Q: What does HSEsol give for the (11-20) surface of In3Al2N4As (R3m) (5.3 Å film) (remark: doubtful: it includes the strain energy of another functional's geometry)?
A: The surface formation energy is 1.19 J/m^2.

Q: What does PET-OMat-S (machine-learned potential) give for the (110) surface of RuNi3Al4 (P4/mmm) (6.2 Å film)?
A: The surface formation energy is 1.69 J/m^2.